Computed values

According to r2SCAN+rVV10 with HSE06 band edges, a film of cubic NdZn(111) on rhombohedral Ca2AsI(0001) (remark: this method failed a lab check: a barrier's change between two metals on one substrate; 4f levels left out) has an electron barrier of 0.98 eV and a hole barrier of 1.12 eV.

According to r2SCAN+rVV10 with HSE06 band edges, a film of monoclinic MoO2(10-1) on rhombohedral LaAlO3(0001) (remark: this method failed a lab check: a barrier's change between two metals on one substrate) has an electron barrier of 2.45 eV and a hole barrier of 2.80 eV.

At the r2SCAN+rVV10 with HSE06 band edges level, the Mg-terminated KMgF3(001) (cubic perovskite type)/Ru(0001) interface shows an electron barrier of 4.54 eV.

According to r2SCAN with HSE06 band edges, the Cr3Ga/3C-SiC(001) interface (remark: this method failed its lab check) has an electron barrier of 0.24 eV and a hole barrier of 1.98 eV.

According to r2SCAN with HSE06 band edges, the Tb/CdSe(0001) interface (remark: this method failed a lab check: a barrier's change between two contacts on one III–V crystal; this method failed a lab check: a barrier's change between two nitrides or other such compounds on Si or Ge; 4f levels left out) has an electron barrier of -0.55 eV and a hole barrier of 1.96 eV.

According to r2SCAN with HSE06 band edges, the Ca5Sb3/SiGe(110) interface (remark: this method failed its lab check) has an electron barrier of 0.81 eV and a hole barrier of 0.22 eV.

At the r2SCAN+rVV10 with HSE06 band edges level, PdS2 monolayer in contact with TaN(110) (remark: the sheet didn't stay whole; this method failed a lab check: a barrier's change between two contacts, against spectra) shows an electron barrier of 0.963 eV and a hole barrier of 1.274 eV.

At the r2SCAN with HSE06 band edges level, the ErH2/c-BN(110) interface (remark: this method failed its lab check; 4f levels left out) shows an electron barrier of 2.74 eV and a hole barrier of 3.04 eV.